Simulation summary

Formula & Space group & Case & Functional & Result \\
\hline
Y3CBi & P63/mmc & (10-10) surface, 11.7 Å film & HSEsol & WF 3.49 eV \\
Heusler MgPd₂Sb(110) surface & - & 6.8 Å film & PET-MAD-S 1.6 (machine-learned potential) & γ_surf 0.78 J/m² \\